Simulation summary

At the TASK level, the N_Si defect near the polar-face SiO$_2$/4H-SiC interface (C-coordinated site (CN = 4) in 4H-SiC, d = 0.6 Å from interface 2, (000$\bar{1}$) C face in contact with SiO$_2$) (remark: one site in one model; includes a wider rearrangement of the stack; the same calculation in HSE06 missed its lab check) shows an effective correlation energy U (negative for negative-U behavior), charge state 0 of 0.47 eV, an effective correlation energy U (negative for negative-U behavior), charge state -1 of 1.96 eV and an effective correlation energy U (negative for negative-U behavior), charge state -2 of -0.36 eV. According to HSE06 hybrid DFT, wurtzite ZnO doped with 33.3% Co on the cation sites (zero external stress, random alloy modelled by one Zn$_{32}$Co$_{16}$O$_{48}$ SQS, no domain walls) (remark: not checked against measurements; an electronic state is unsure) has an e33 of 1.05 C/m², an e31 of -0.49 C/m², an e15 of -0.38 C/m² and a clamped-film piezoelectric coefficient e$_{31}$,f of -1.02 C/m².